{"compound": "TaW₂N₅", "space_group": "No. 29", "method": "r2SCAN meta-GGA", "theoretical density [g/cm³]": 10.98, "formation energy with respect to competing phases [meV/atom]": 47, "cohesive energy [eV per atom]": 6.71}
{"compound": "LaCuS₂", "space_group": "No. 156", "system": "(011̄2) slab", "method": "r2SCAN meta-GGA", "surface energy σ [J/m2]": 0.40}
{"compound": "Sr₆CoRuSi", "space_group": "No. 63", "method": "r2SCAN meta-GGA", "theoretical density [g/cm³]": 3.28, "cohesive energy [eV per atom]": 3.05, "DOS at EF [per eV per atom]": 0.47}
{"compound": "Ni₉Te₂S₄", "space_group": "No. 150", "method": "r2SCAN meta-GGA", "volume [Å³/atom]": 14.6}
{"compound": "NiPd₃Au₇", "space_group": "No. 8", "method": "r2SCAN meta-GGA", "maximum local magnetic moment [μ_B]": 0.94, "magnetisation μ0M [T]": 0.00, "magnitude of the spin polarisation P at the Fermi energy [%]": 0.00, "energy of the lowest non-ferromagnetic order relative to the ferromagnetic state [meV per magnetic atom]": -7}
{"compound": "YMn3B2", "space_group": "P6/mmm", "method": "r2SCAN meta-GGA", "net magnetic moment μ [Bohr magnetons per atom]": 1.13}
{"compound": "Hf₂GeN₄", "space_group": "No. 62", "method": "r2SCAN meta-GGA", "theoretical density [g/cm³]": 10.25, "formation energy with respect to competing phases [meV/atom]": 118, "cohesive energy [eV per atom]": 6.29}
{"compound": "Ag₃Ni₂O₆", "space_group": "No. 12", "method": "r2SCAN meta-GGA", "theoretical density [g/cm³]": 6.98, "formation energy with respect to competing phases [meV/atom]": 126, "cohesive energy [eV per atom]": 3.67, "DOS at EF [per eV per atom]": 0.65}